crystal & space group & case & functional & remark & result \\
\hline
polar orthorhombic ZrO$_2$ (space group 29) with a cation-site Ce fraction of 9.38% & - & zero stress, single Zr$_{29}$Ce$_3$O$_{64}$ SQS cell, homogeneous polarization switching with polar and spacer layers interchanged & DFT (PBEsol) & not checked against measurements & energy barrier for polarization reversal 24.2 meV per formula unit; energy of the switched state relative to the initial state, with the dopant sites unchanged 0.0 meV per formula unit; P$_s$ along c (ΔP/2) 49.4 μC/cm² \\
TaSi$_2$ & P6$_2$22 & vacancy-mediated migration of Cu, substitutional on the Si site, paired with a Si vacancy, chemical potentials limited by the elemental phases or spontaneous vacancy formation, competing compounds neglected & r2SCAN meta-GGA & this method missed its lab check; diffusion in real samples may be far faster & E$_a$ for diffusion, equilibrium c$_v$, Ta-rich 2.47 eV; E$_a$ for diffusion, equilibrium c$_v$, Si-rich 3.16 eV \\
cubic diamond (C) & - & Mg at a substitutional site & DD-RSH-CAM & - & shortest Mg–C bond length, q = -2 1.82 Å; off-centre displacement of the Mg atom at charge -2 0.01 Å \\
an O vacancy near the interface of amorphous Al2O3 on amorphous InGa3Zn2O8 & - & 0.3 Å into the amorphous InGa3Zn2O8 from interface 1 & TASK & one site in one model; shallow levels aren't counted; includes a wider rearrangement of the stack; a lower structure may be missing & equilibrium trap charge state with E$_F$ at E$_v$ of a-InGa$_3$Zn$_2$O$_8$ 2 e; most stable charge state when E$_F$ lies at the CBM of a-InGa$_3$Zn$_2$O$_8$ 0.00 e \\
gas-phase dissociation Ga(acac)3 → Ga(acac)2 + acac & - & acac: acetylacetonato & r2SCAN-D4//ωB97X-D3(BJ) & not checked against measurements & BDE(0 K) 4.03 eV \\
a 5-atom Co cluster on bare ZrN(100) & - & lowest form found, unreacted with the surface & r2SCAN+rVV10 & this method missed its lab check & binding energy per atom relative to isolated adatoms (positive = bound) 0.84 eV; reaction energy for cluster(N) → cluster(N−1) + isolated adatom, all adsorbed 1.57 eV; energy released per atom on forming the adsorbed cluster from free gas-phase atoms (positive if exothermic) 3.79 eV; reaction energy for dissociation into adsorbed fragments of 3 and 2 atoms 1.98 eV \\
gaseous cyclopentadiene (CpH) & - & C atom (bonded to H and 2 C; C-C 1.35 to 1.49 Å; one of 2 alike), isolated molecule & HSE06 ΔSCF on r2SCAN+rVV10 geometries & - & vacuum-referenced C 1s core-level binding energy calibrated against one experimental peak 290.07 eV; XPS chemical shift of C 1s vs. C bonded to 4 H in CH$_4$(g) -0.77 eV \\
Co(EtCp)2 adsorbed on Si-terminated CoSi2(111) & - & - & rev-vdW-DF2 & - & change in zero-point energy upon adsorption 0.1 eV; Bader charge on the adsorbate (net) 0.62 e; adsorbate-induced work function change, one adsorbate per 1.49 nm² -2.09 eV; highest unscaled harmonic adsorbate frequency ω$_{max}$ 3145 cm⁻¹ \\
insertion channel of the gas-phase SiCl$_2$ + MoCl$_5$ reaction leading to Mo(SiCl$_3$)Cl$_4$ & - & - & ωB97X-D3(BJ) & - & d(Mo-Cl) for the reacting bond of reactant 1 2.28 Å; Mayer bond order in reactant 1 of the Mo–Cl bond involved in the reaction 1.13; Hirshfeld charge q_Mo in reactant 1 0.65 e \\
amorphous HfO2 with 6.7 OH per nm² & - & reaction O-H* + HfCl4 → O-HfCl3* + HCl at a full inhibitor layer of butylphosphonic acid (bound by BuPO3H2 + OH* → PC4H10O3* + H2O; 3.3 per nm²), 1.19 nm² cell & HSE06-D3(BJ)//r2SCAN+rVV10 & not checked against measurements; one patch of a glass that a learned potential made; the top may be a constrained point on the way into the layer & apparent activation energy relative to the separated reactants -0.44 eV; activation energy from the adsorbed state 0.92 eV; inhibitor-induced shift in transition-state energy (inhibited minus uninhibited surface, each at its best site) 1.32 eV \\
Ru(C6H6)(chd) adsorbed on Ru(0001) precovered with 3.8 CO per nm² & - & 1.59 nm² cell, chd: 1,3-cyclohexadiene & rev-vdW-DF2 & - & Bader charge on the adsorbate (net) 0.13 e; adsorption-induced work function change -1.28 eV; highest unscaled harmonic adsorbate frequency ω$_{max}$ 3085 cm⁻¹ \\
L10 TiAl(101) / 4 atomic planes of hcp Ru(0001) / L10 TiAl(101) junction & - & bottom → top, 2:4:2 in-plane cells, strain ε$_{max}$ = 2.7%, 0° between close-packed rows, aligned leads & DFT (PBEsol) & the same calculation in r2SCAN missed its lab check; an idealized interface & interfacial work of adhesion between Ru and the overlying TiAl 5.30 J m-2 \\
amorphous phase of In-Ga-Zn-O with 1:3:2 cation stoichiometry & - & Zn atom (neighbours O at 1.94, 1.97, 2.01 and 2.02 Å; nearest metal Ga at 3.17 Å; 5.7 Å from the defect) at an O vacancy holding one H (charge 0; as H on metal; the missing O was bonded to 1 In, 1 Ga and 2 Zn; nearest metals Ga at 1.6 Å, Zn at 1.9 Å, In at 2.6 Å, Zn at 2.6 Å and Zn at 3.6 Å) & LAK on r2SCAN geometries & not checked against measurements; a learned potential made the glass; it may ionize in a larger cell; the isotropic part lacks core polarization; this form is never the stable one in HSE06 & isotropic HFCC of ⁶⁷Zn 14.2 MHz; ⁶⁷Zn hyperfine tensor eigenvalue closest to zero 13.3 MHz; intermediate-magnitude principal value of the ⁶⁷Zn hyperfine tensor 13.6 MHz; principal ⁶⁷Zn hyperfine coupling constant of largest magnitude 15.6 MHz \\
amorphous gallium-zinc oxide (1:2 Ga:Zn) & - & O atom (neighbours Zn at 1.95 Å (which has 4 O), Zn at 1.96 Å (3 O), Zn at 1.97 Å (4 O), Zn at 2.00 Å (4 O); 3.31 Å from the defect) at an O vacancy (charge +1; the missing O was bonded to 4 Zn; nearest metals Zn at 1.7 Å, Zn at 2.1 Å, Zn at 2.1 Å, Zn at 2.6 Å and Zn at 3.2 Å) & r2SCAN meta-GGA & not checked against measurements; a learned potential made the glass; this form is never the stable one in HSE06 & isotropic ¹⁷O hyperfine constant a$_{iso}$ -42.3 MHz; ¹⁷O HFC tensor principal value of least magnitude -35.3 MHz; ¹⁷O hyperfine coupling A$_{yy}$ (intermediate-magnitude principal value) -35.5 MHz; principal ¹⁷O HFCC (largest in magnitude) -56.0 MHz \\
gaseous Hf(CH3)2Cp2 & - & 10 Pa in 100 Pa of N2 & unimolecular rate theory on PBE0-D3(BJ) & the same calculation in ωB97M-V missed its lab check on main-group rates; faster routes may be missing & log10(total rate constant/s⁻¹) for single-step unimolecular thermal decomposition at 100 °C -11.6; log10(total rate constant/s⁻¹) for single-step unimolecular thermal decomposition at 200 °C -6.5; log10(total rate constant/s⁻¹) for single-step unimolecular thermal decomposition at 300 °C -3.2; log10(total rate constant/s⁻¹) for single-step unimolecular thermal decomposition at 400 °C -0.9; decomposition temperature at a total one-step unimolecular rate of 0.01 s⁻¹ 350 °C \\
diamond cubic Si & - & complex formed by Na in an interstitial position and B at a substitutional site, lowest formation energy configuration for each q & HSE06 hybrid DFT & - & algebraically smallest eigenvalue of P$_{ij}$, the elastic dipole tensor, in the 0 charge state (positive if the crystal expands) -3.0 eV; median of the three elastic dipole tensor eigenvalues for the defect with charge 0 (positive when the crystal tends to expand) -0.6 eV; largest eigenvalue of the defect force-dipole tensor at charge 0 (positive when the defect expands the lattice) -0.6 eV \\
surface reaction SiFI$_2$* → SiFI* + I* on the Ni-terminated δ-Ni$_2$Si(100) surface (axes b < a < c) & - & - & RPBE//rev-vdW-DF2 & no saddle, as the path falls straight to the products & forward barrier on the proposed reaction coordinate, measured from the adsorbed reactant 0.13 eV \\
unsupported 3-cation-layer (001) slab cleaved from ferroelectric o-ZrO$_2$ (Pca21) & - & P$_s$ along c, 1×2 surface mesh, O²⁻ added to and removed from the positive and negative faces respectively, 1 each per 53 Å² cell & one-shot HSE06 on r2SCAN+rVV10 orbitals and geometries & not checked against measurements; it may have no barrier to the lower form; rough, as the bare film leaves this phase; only metastable & E(film with charges on its faces) − E(bare film), per charge pair 3.305 eV \\
reaction TiCpCl3* + SiI3* → TiCpCl2* + SiClI3* on Si-terminated C54-TiSi2(111) & - & - & optB88-vdW//rev-vdW-DF2 & this method puts whole depositions too far uphill & reaction energy with each species adsorbed separately 0.71 eV \\
H-covered 4H-SiC(000-1) with bilayer steps & - & reaction Al(CH3)3(g) + H* → Al(CH3)2* + CH4(g) (exchange with a surface group; the two bonds swap partners) at a surface Si atom at a step's edge, 2.62 nm² cell & HSE06-D3(BJ)//r2SCAN+rVV10 & not checked against measurements & adsorption energy before reaction (negative if bound) -0.88 eV; reaction energy from separated reactants to separated products -0.35 eV; reaction energy excluding product desorption (separated reactants to adsorbed products) -0.52 eV; E$_{des}$ (product) 0.17 eV \\
gaseous CoOI⁺ & - & rearranged, cation of: iodooxocobalt & ωB97M-V//ωB97X-D3(BJ) & - & spin multiplicity of the ground state 4 \\
the reaction SiBr3Cl* → SiBr3* + Cl* on Si-terminated NbSi2(10-12) & - & - & r2SCAN+rVV10//rev-vdW-DF2 & not checked against measurements & reaction energy with each species adsorbed separately -1.32 eV \\
BaCuP & P63/mmc & r2SCAN structure & PBEsol + Boltzmann transport with a constant mean free path & not checked against measurements & transverse ordinary magnetoresistance Δρ/ρ$_0$ (three-axis mean, B × mean free path = 100 T·nm) 1.4 %; transverse ordinary magnetoresistance Δρ/ρ$_0$ (three-axis mean, B × mean free path = 1000 T·nm) 67 %; ordinary (orbital) longitudinal magnetoresistance averaged over three axes at a field–mean-free-path product of 100 T nm 0.064 %; ordinary (orbital) longitudinal magnetoresistance averaged over three axes at a field–mean-free-path product of 1000 T nm 1.5 % \\
anatase TiO2 with 4 F for O and 1 Ti vacancy in 16 formula units & - & lowest arrangement found, stress-free, space group C2, the ideal anatase cell's axes a ≤ b, single domain at 0 K and fixed strain & DFT-LDA & the same calculation in r2SCAN+rVV10 missed its lab check & directionally averaged static relative permittivity ε$_r$ 41.5; static dielectric tensor component ε$_{aa}$ 50.4; static dielectric constant along b 50.4; zero-frequency relative permittivity for E ∥ c 23.7 \\